Computed values

At the r²SCAN level, CdTiBr6 (#148) shows a hole mass (harmonic mean over directions) of 0.981 m_e.
According to vdW-DF2, Na2PbSnCl6 (#146) has a volume of 30 Å³ per atom.
According to PET-MAD-S 1.6 (machine-learned potential), Ta5Pt3 (#65) has a lowest optical phonon at the zone centre (negative if imaginary) of 67.92 cm⁻¹.
According to GGA-PBEsol, TaRhFe (P63/mmc) (remark: without LO-TO splitting) has a highest zone-center phonon of 279 cm⁻¹.
At the MS1 level, Al5PAs4 (I-4m2) shows a formation energy of -0.6 eV per atom.
At the MACE-MPA-0 (machine-learned potential) level, Ta7WN8 (#164) shows an elastic Debye temperature of 500.8 K.
According to GGA-PBEsol, IrAg2CuAl4 (#156) (remark: without LO-TO splitting) has a highest zone-center phonon of 378 cm⁻¹.
At the r²SCAN+D3(BJ)-ATM level, KHI2 (#140) (+1.5% (001) biaxial strain) shows a mean electronic relative permittivity of 3.280, a long-wavelength refractive index (mean over directions) of 1.811 and a birefringence (extraordinary less ordinary index) of -0.257.
At the r²SCANh level, NaSrAlH6 (#216) (shear strain of +3% between the [001] and [110] directions) shows a calculated band gap of 3.8 eV.
According to PET-OMAD-S+D3(BJ) (machine-learned potential), Cs2SrF4 (#139) ((001) in-plane biaxial strain of +1%, no out-of-plane cell relaxation) (remark: without LO-TO splitting) has a highest zone-center phonon of 363 cm⁻¹.
According to MACE-MPA-0 (machine-learned potential), LiLa2AuO2Se2 (#115) has a volume of 19 Å³ per atom.
At the rVV10 level, GeSbTe3 (R3m) shows a volume of 32 Å³ per atom.
According to PET-MAD-S 1.6 (machine-learned potential), ZrPt2Ga (#194) has a lowest optical phonon at the zone centre (negative if imaginary) of 61.22 cm⁻¹.
According to LDA, MgGeZn3O5 (#44) (at the lattice parameters of MgCdZn3O5) has a density of states within about 0.2 eV of the Fermi level of 0.058 states/eV per atom.
At the vdW-DF3-opt1 level, NbCdCl4 (#12) shows a calculated band gap of 0.0 eV.
According to PET-OMat-S (machine-learned potential), IrNi4 (#87) has a volume of 12 Å³ per atom.